Calculations on Ti4TaAl5 (P4/mmm) with DFT-LDA yield a formation energy of -0.39 eV per atom. Calculations on Y3PdZn2 (P4/mmm, no. 123) with MS2 (remark: doubtful: it includes the strain energy of another functional's geometry) yield a formation energy of -0.53 eV per atom. With rVV10, we obtain for Ge2HCl5 (P2_1/c, no. 14) a formation energy of -0.83 eV per atom. With WC, we obtain for NbPt5Cu2 (I4/mmm, no. 139) (remark: doubtful: it includes the strain energy of another functional's geometry) a formation energy of -0.43 eV per atom. With r2SCAN+rVV10, we obtain for Ga5PAs3Sb (Imm2, no. 44) a formation energy of -0.38 eV per atom. Calculations on Fe4IrCuGe2 (P-4m2, no. 115) with OFR2 (remark: doubtful: it includes the strain energy of another functional's geometry) yield a formation energy of -0.01 eV per atom. With GGA-PBEsol, we obtain for Sn3GeSi10 (R3m, no. 160) a formation energy of 0.11 eV per atom. With r2SCAN meta-GGA, we obtain for Hf5TiRh4 (P4/mmm, no. 123) a formation energy of -0.75 eV per atom. Calculations on PbRu2S6 (P-31m, no. 162) with HSE06 hybrid DFT yield a formation energy of -0.35 eV per atom. Calculations on InGa3N3As (R3m, no. 160) with SCAN (remark: doubtful: it includes the strain energy of another functional's geometry) yield a formation energy of -0.33 eV per atom. Calculations on ScAg2SbS4 (P2/m, no. 10) with PET-MAD-S 1.6+D3(BJ) (machine-learned potential) yield a formation energy of -0.88 eV per atom. Calculations on Sr2TeI2 (R-3m, no. 166) with rev-vdW-DF2 yield a formation energy of -1.93 eV per atom. With DFT-LDA, we obtain for Zn2NiO3 (P-3m1) (remark: doubtful: it includes the strain energy of another functional's geometry) a formation energy of -1.38 eV per atom. Calculations on Sc2HfNiCu2Al3 (Imm2, no. 44) with GGA-PBEsol yield a formation energy of -0.52 eV per atom. With rev-vdW-DF2, we obtain for As2S2Te (R3m, no. 160) a formation energy of -0.15 eV per atom. Calculations on Li2CdSiSe4 (I-42m) with rSCAN yield a formation energy of -0.95 eV per atom. With HSE06 hybrid DFT, we obtain for La2PdNiBi2 (P-6m2, no. 187) a formation energy of -0.97 eV per atom. Calculations on ZrTa2C (Cmmm, no. 65) with MACE-MPA-0 (machine-learned potential) yield a formation energy of -0.39 eV per atom. Calculations on stannite Cu2CdSnS4 (I-42m, no. 121) with GGA-PBEsol yield a formation energy of -0.44 eV per atom. With r2SCAN meta-GGA, we obtain for OsSn2 (Fmmm, no. 69) (remark: doubtful: it includes the strain energy of another functional's geometry) a formation energy of 0.18 eV per atom. With MACE-MPA-0 (machine-learned potential), we obtain for Cd2Hg3S2Se3 (Cm) a formation energy of -0.36 eV per atom. With GGA-PBEsol, we obtain for Ti2Nb4Ni9 (C2/m) a formation energy of -0.21 eV per atom. Calculations on VMo2TaSe8 (P3m1) with HSE06 hybrid DFT (remark: doubtful: it includes the strain energy of another functional's geometry) yield a formation energy of -0.82 eV per atom. Calculations on Tl2NaSbO4 (I-4) with GGA-PBEsol yield a formation energy of -1.15 eV per atom. With BEEF-vdW, we obtain for TlAuSe (Cmcm, no. 63) a formation energy of -0.29 eV per atom. With DFT-LDA, we obtain for Na2ZnBr2I2 (P1, no. 1) (remark: doubtful: it includes the strain energy of another functional's geometry) a formation energy of -1.30 eV per atom. Calculations on TiPt2Se5Te (Cm, no. 8) with BEEF-vdW (remark: doubtful: it includes the strain energy of another functional's geometry) yield a formation energy of -0.50 eV per atom. With r2SCAN meta-GGA, we obtain for VFe2Ni3 (P4/mmm, no. 123) (remark: doubtful: it includes the strain energy of another functional's geometry) a formation energy of -0.11 eV per atom. Calculations on La2AgHg (Fm-3m) with SG4 yield a formation energy of -0.38 eV per atom. With GGA-PBEsol, we obtain for Sr2GeO4 (I4/mmm, no. 139) a formation energy of -2.57 eV per atom. Calculations on Cs4Au2SbP (Amm2, no. 38) with vdW-DF-cx (remark: doubtful: it includes the strain energy of another functional's geometry) yield a formation energy of -0.51 eV per atom. Calculations on Sr2FeCrSe6 (Fm-3m, no. 225) with PET-OMat-S (machine-learned potential) yield a formation energy of -0.74 eV per atom.